Computed values

With DFT-PBEsol, we obtain for PtNiCu<sub>2</sub> (P4mm) a K<sub>0</sub> of 207 GPa.

Calculations on BaAl<sub>2</sub>Ga<sub>2</sub>O<sub>7</sub> (P6<sub>3</sub>/m) with HISS yield a K<sub>0</sub> of 172 GPa.

Calculations on Mg<sub>2</sub>Y<sub>3</sub>ScPd<sub>6</sub> (I4mm) with DFT (r2SCAN) yield a K<sub>0</sub> of 100 GPa.

With DFT-PBEsol, we obtain for Pd<sub>8</sub>Cu (I4/mmm) a K<sub>0</sub> of 201 GPa.